DFT results

| Compound | Symmetry | System | Theory | Remark | Result |
|---|---|---|---|---|---|
| tetragonal Ta5W4Zn | P4/mmm | (1 0 1)-oriented surface, 6.3 Å thick film | DFT (r2SCAN) | - | mean distance to the closest neighbouring atom 2.650 Å; film thickness measured between the outermost atomic centers 5.368 Å; smallest interatomic separation 2.553 Å |
| monoclinic Na2Cu2ZrS4 | C2/m | (0 1 0)-oriented surface, 7.4 Å thick film | hybrid DFT (HSE06) | - | mean distance to the closest neighbouring atom 2.392 Å; film thickness measured between the outermost atomic centers 6.270 Å; smallest interatomic separation 2.210 Å |
| Ti4ZnGeC2 | P-6m2 | (11-20) surface, 7.6 Å film | DFT (r2SCAN) | - | mean distance to the closest neighbouring atom 2.170 Å; film thickness measured between the outermost atomic centers 6.027 Å; smallest interatomic separation 1.976 Å |
| hcp barium | P63/mmc | (0001)-oriented surface, 14.2 Å thick film | DFT (r2SCAN) | - | mean distance to the closest neighbouring atom 4.472 Å; film thickness measured between the outermost atomic centers 10.99 Å; smallest interatomic separation 4.472 Å |
| Rh5Co | P-3m1 | (10-10) surface, 4.6 Å film | DFT (r2SCAN) | - | mean distance to the closest neighbouring atom 2.531 Å; film thickness measured between the outermost atomic centers 3.615 Å; smallest interatomic separation 2.364 Å |
| monoclinic MnNb2S6 | C2/m | 2D sheet, 1 monolayer | r²SCAN+rVV10 | not the ground state | mean distance to the closest neighbouring atom 2.372 Å; vertical height h between the lowest and highest atoms 3.622 Å; length of lattice vector a 3.296 Å; b-axis lattice constant 17.88 Å |
| SrN6 | Fddd | (010) surface, 5.7 Å film | hybrid DFT (HSE06) | - | mean distance to the closest neighbouring atom 1.368 Å; film thickness measured between the outermost atomic centers 4.188 Å; smallest interatomic separation 1.152 Å |
| GdPt2In | - | (10-10) film, about 8 Å thick, with La for the outermost Gd | DFT (PBEsol) | - | mean distance to the closest neighbouring atom 2.727 Å; vertical height h between the lowest and highest atoms 6.286 Å; substituent–host nearest-neighbor distance in the film 2.887 Å |
| monoclinic AgZnGaS3 | Cm | (0 1 0)-oriented surface, 5.7 Å thick film | hybrid DFT (HSE06) | - | mean distance to the closest neighbouring atom 2.288 Å; film thickness measured between the outermost atomic centers 4.476 Å; smallest interatomic separation 2.184 Å |
| hexagonal La3Au2Ag3 | P-62m | (10-10)-oriented surface, 12.9 Å thick film | DFT (r2SCAN) | - | mean distance to the closest neighbouring atom 2.928 Å; film thickness measured between the outermost atomic centers 11.39 Å; smallest interatomic separation 2.762 Å |
| trigonal CsHgBiF6 | P312 | (11-20)-oriented surface, 9.4 Å thick film | DFT (r2SCAN) | - | mean distance to the closest neighbouring atom 2.224 Å; film thickness measured between the outermost atomic centers 8.272 Å; smallest interatomic separation 2.003 Å |
| GeS2 | Fdd2 | (010) surface, 9.4 Å film | hybrid DFT (HSE06) | - | mean distance to the closest neighbouring atom 2.232 Å; film thickness measured between the outermost atomic centers 8.012 Å; smallest interatomic separation 2.206 Å |
| Zr2Ni2In | Cmmm | (110) surface, 3.8 Å film | DFT (r2SCAN) | - | mean distance to the closest neighbouring atom 2.538 Å; film thickness measured between the outermost atomic centers 2.100 Å; smallest interatomic separation 2.506 Å |
| NbPt2Pd6 | C2/m | (001) surface, 11.8 Å film | DFT (r2SCAN) | - | mean distance to the closest neighbouring atom 2.715 Å; film thickness measured between the outermost atomic centers 9.775 Å; smallest interatomic separation 2.684 Å |
| tetragonal Ir2CoPt | P4mm | (1 1 0)-oriented surface, 7.6 Å thick film | DFT (PBEsol) | - | mean distance to the closest neighbouring atom 2.534 Å; film thickness measured between the outermost atomic centers 5.683 Å; smallest interatomic separation 2.478 Å |
| Y4Au5In | P4/mmm | (110) surface, 10.0 Å film | DFT (r2SCAN) | - | mean distance to the closest neighbouring atom 2.955 Å; film thickness measured between the outermost atomic centers 7.734 Å; smallest interatomic separation 2.926 Å |
| rhombohedral Mg8Ag6Sn | R-3 | (10-11)-oriented surface, 12.8 Å thick film | DFT (r2SCAN) | - | mean distance to the closest neighbouring atom 2.758 Å; film thickness measured between the outermost atomic centers 11.28 Å; smallest interatomic separation 2.706 Å |
| orthorhombic La3Zn2Sn2 | Immm | (0 1 0)-oriented surface, 9.0 Å thick film | DFT (r2SCAN) | - | mean distance to the closest neighbouring atom 2.836 Å; film thickness measured between the outermost atomic centers 7.249 Å; smallest interatomic separation 2.447 Å |
| tetragonal Ti4CoSn | P4/mcc | (1 0 1)-oriented surface, 4.0 Å thick film | DFT (r2SCAN) | - | mean distance to the closest neighbouring atom 2.423 Å; film thickness measured between the outermost atomic centers 3.350 Å; smallest interatomic separation 2.170 Å |
| In2SnTeO8 | Cmmm | (010) surface, 10.5 Å film | hybrid DFT (HSE06) | - | mean distance to the closest neighbouring atom 1.972 Å; film thickness measured between the outermost atomic centers 9.553 Å; smallest interatomic separation 1.892 Å |
| tetragonal FeCoPt | I4mm | (1 0 0)-oriented surface, 4.0 Å thick film | DFT (PBEsol) | - | mean distance to the closest neighbouring atom 2.381 Å; film thickness measured between the outermost atomic centers 3.151 Å; smallest interatomic separation 2.194 Å |
| orthorhombic TaMoTe4 | Pmn21 | 2D sheet, layer count 2 | r²SCAN+D3(BJ) | - | mean distance to the closest neighbouring atom 2.760 Å; vertical height h between the lowest and highest atoms 10.97 Å; mean interlayer spacing ⟨d⟩ 6.821 Å |
| rhombohedral InAlSe3 | R3m | 2D sheet, layer count 2 | rVV10 | - | mean distance to the closest neighbouring atom 2.519 Å; vertical height h between the lowest and highest atoms 16.22 Å; mean interlayer spacing ⟨d⟩ 9.674 Å |
| ZrVSnSe6 | Cm | sheet, 2 layers | r²SCAN+D3(BJ) | - | mean distance to the closest neighbouring atom 2.591 Å; vertical height h between the lowest and highest atoms 9.449 Å; mean interlayer spacing ⟨d⟩ 6.114 Å |